Q: What does AM05 give for W8SiGe3 [P422, no. 89]?
A: The formation enthalpy is 0.14 eV/atom.

Q: What does DFT-PBEsol give for Cs2CoClF5 [I4mm, no. 107] (remark: doubtful)?
A: The formation enthalpy is -2.14 eV/atom.

Task: estimate the DFT-r2SCAN result for Cd2SbI [I-42d].
Answer: formation enthalpy -0.39 eV/atom

Task: estimate the DFT (LDA) result for MgRhSb [F-43m, no. 216].
Answer: formation enthalpy -0.53 eV/atom

Task: estimate the r2SCAN+SOC result for Cu2CdSnS2Te2 [Fmm2, no. 42].
Answer: formation enthalpy -0.36 eV/atom

Q: What does RPA@r2SCAN give for Ta2CN [P3m1, no. 156]?
A: The formation enthalpy is -0.35 eV/atom.

Q: What does DFT-PBEsol give for Cd2Ge2P3Sb [C2, no. 5]?
A: The formation enthalpy is -0.03 eV/atom.

Task: estimate the r2SCAN+rVV10 result for Rh2LiSi2 [P4/mbm, no. 127].
Answer: formation enthalpy -0.77 eV/atom

Task: estimate the SevenNet-0 (machine-learned potential) result for MgCd4O5 [I4/m, no. 87].
Answer: formation enthalpy -1.35 eV/atom

Q: What does vdW-DF-C09 give for MoFe3Si2 [P4/mmm]?
A: The formation enthalpy is -0.41 eV/atom.

Task: estimate the DFT-PBEsol result for IrCuPt4 [I422, no. 97].
Answer: formation enthalpy 0.29 eV/atom

Task: estimate the PET-OMat-S (machine-learned potential) result for Nb6CN5 [P-3m1, no. 164].
Answer: formation enthalpy -0.87 eV/atom